DFT results

Formula & Case & Functional & Remark & Thermochemical threshold energy at 0 K [eV] \\
\hline
reaction CHClBr(g) + e⁻ → CClBr(g) + H⁻(g) & - & B2GP-PLYP-D3(BJ)//ωB97X-D3(BJ) & not checked against measurements & 3.21 \\
gas-phase dissociative electron attachment e⁻ + Sn(OMe)3 → Sn(OMe)2 + OCH3⁻ & - & r²SCAN-D4//ωB97X-D3(BJ) & not checked against measurements & -0.15 \\
gas-phase dissociative ionization e⁻ + SiH(NHMe) → SiH + NHMe⁺ (rearranged) + 2 e⁻ & - & PBE0-D3(BJ)//ωB97X-D3(BJ) & not checked against measurements & 10.28 \\
formation of the CF2CFCF2⁺/F⁻ ion pair in electron collisions with free C3F6 molecules & parent molecule: hexafluoropropene & ωB97M-V//ωB97X-D3(BJ) & not checked against measurements & 9.45 \\
gas-phase DEA reaction RuO2H2 + e⁻ → Ru(O)H2⁻ + O & - & r²SCAN-D4//ωB97X-D3(BJ) & not checked against measurements & 4.11 \\
gas-phase dissociative attachment (e + Ga(O2CH)3 → O2CH⁻ + Ga(O2CH)2) & - & PBE0-D3(BJ)//ωB97X-D3(BJ) & not checked against measurements & 1.03 \\
gas-phase dissociative electron attachment e⁻ + GeMe2I2 → GeMe2I⁻ + I & - & ωB97M-V//ωB97X-D3(BJ) & not checked against measurements & 0.56 \\
the gas-phase dissociative ionization e⁻ + PdCp(NH2) → Pd(NH2)⁺ + Cp + 2 e⁻ & - & PBE0-D3(BJ)//ωB97X-D3(BJ) & not checked against measurements & 9.95 \\
the gas-phase dissociative electron attachment e⁻ + Ga(CH2Ph)Cl2 → GaCl2⁻ + CH2Ph & - & r²SCAN-D4//ωB97X-D3(BJ) & not checked against measurements & -0.54 \\
ion-pair process e⁻ + Si2HCl5 → [SiCl3]⁻ + [SiHCl2]⁺ + e⁻ (gas phase) & parent molecule: pentachlorodisilane & r²SCAN-D4//ωB97X-D3(BJ) & not checked against measurements & 8.22 \\
the gas-phase dissociative ionization e⁻ + B(O)Me → BMe⁺ + O + 2 e⁻ & - & ωB97M-V//ωB97X-D3(BJ) & not checked against measurements & 18.02 \\
the gas-phase dissociative electron attachment e⁻ + AuCl(PMe3) → Au(PMe3) + Cl⁻ & - & PBE0-D3(BJ)//ωB97X-D3(BJ) & not checked against measurements & 1.12 \\
dissociative ionization of gaseous ClNO into NO + Cl⁺ + 2 e⁻ by electron impact & - & r²SCAN-D4//ωB97X-D3(BJ) & not checked against measurements & 14.93 \\
the gas-phase dissociative electron attachment e⁻ + AlH(NEt2) → AlH + NEt2⁻ & - & B2GP-PLYP-D3(BJ)//ωB97X-D3(BJ) & not checked against measurements & 1.83 \\
gas-phase dissociative ionization e⁻ + Rh(MeCp)2 → Rh(MeCp)⁺ + MeCp + 2 e⁻ & - & r²SCAN-D4//ωB97X-D3(BJ) & not checked against measurements & 10.04 \\
formation of the HfCl3⁺/Cl⁻ ion pair in electron collisions with free HfCl4 molecules & - & PBE0-D3(BJ)//ωB97X-D3(BJ) & not checked against measurements & 9.41 \\
the gas-phase dissociative ionization e⁻ + Nb(O)H3 → NbH3 + O⁺ + 2 e⁻ & - & PBE0-D3(BJ)//ωB97X-D3(BJ) & not checked against measurements; a structure keeps a stray imaginary mode & 21.54 \\
gas-phase dissociative ionization e⁻ + Hf(NMe2)(OH) → Hf(OH) + NMe2⁺ + 2 e⁻ & - & CCSD(T)//ωB97X-D3(BJ) & not checked against measurements; a ground state's spin is unsure; the ion is taken intact, though it has a lower isomer & 12.92 \\
gas-phase dissociative attachment (e + SiCl3(SH) → SH⁻ + SiCl3) & - & CCSD(T)//ωB97X-D3(BJ) & not checked against measurements & 1.57 \\
dissociative electron ionisation of an isolated SiF2ClI molecule into SiF2I⁺, atomic chlorine and 2 outgoing electrons & - & ωB97M-V//ωB97X-D3(BJ) & not checked against measurements & 12.89 \\
gas-phase dissociative electron attachment e⁻ + GeCl2(OtBu) → GeCl2 + OtBu⁻ & - & r²SCAN-D4//ωB97X-D3(BJ) & not checked against measurements & 0.09 \\
gas-phase dissociative electron attachment e⁻ + c-C4H3F5 → C4H3F4 (SMILES F[C]1CC(F)C1(F)F) + F⁻ & parent molecule: 1,1,2,2,3-pentafluorocyclobutane & PBE0-D3(BJ)//ωB97X-D3(BJ) & not checked against measurements & 1.68 \\
gas-phase ion-pair formation e⁻ + TaCl4(NEt2) → TaCl4⁻ + NEt2⁺ (rearranged) + e⁻ & - & r²SCAN-D4//ωB97X-D3(BJ) & not checked against measurements; a ground state's spin is unsure & 6.74 \\
OH⁻ formation from gaseous SnF2(OH)2 by electron-induced ion-pair dissociation, leaving SnF2(OH)⁺ & - & PBE0-D3(BJ)//ωB97X-D3(BJ) & not checked against measurements & 11.35 \\
reaction AlFCl2(g) + e⁻ → AlCl2(g) + F⁻(g) & - & PBE0-D3(BJ)//ωB97X-D3(BJ) & not checked against measurements & 3.10 \\
gas-phase dissociative electron attachment e⁻ + SbCl2(OMe) → SbCl2 + OCH3⁻ & - & PBE0-D3(BJ)//ωB97X-D3(BJ) & not checked against measurements & 1.55 \\
EI fragmentation Mo(NH2)3 + e⁻ → [NH2]⁺ + Mo(NH2)2 + 2e⁻ (gas phase) & - & B2GP-PLYP-D3(BJ)//ωB97X-D3(BJ) & not checked against measurements & 14.69 \\
gas-phase dissociative ionization e⁻ + Hf(NMe2)2(NEtMe) → Hf(NMe2)(NEtMe)⁺ (rearranged) + NMe2 + 2 e⁻ & - & PBE0-D3(BJ)//ωB97X-D3(BJ) & not checked against measurements & 9.16 \\
dissociative ionization of gaseous CF3NO into CF3N + O⁺ + 2 e⁻ by electron impact & parent molecule: trifluoronitrosomethane & CCSD(T)//ωB97X-D3(BJ) & - & 18.51 \\
formation of the OH⁺ fragment ion via e⁻ + Li(OH) → Li + OH⁺ + 2e⁻ in the gas phase & - & B2GP-PLYP-D3(BJ)//ωB97X-D3(BJ) & not checked against measurements & 17.25 \\
EI fragmentation TiF + e⁻ → F⁺ + Ti + 2e⁻ in the gas phase & - & CCSD(T)//ωB97X-D3(BJ) & not checked against measurements; a ground state's spin is unsure & 23.02 \\
the gas-phase ion-pair formation e⁻ + CH3I → CH2I⁺ + H⁻ + e⁻ & - & B2GP-PLYP-D3(BJ)//ωB97X-D3(BJ) & not checked against measurements & 12.00 \\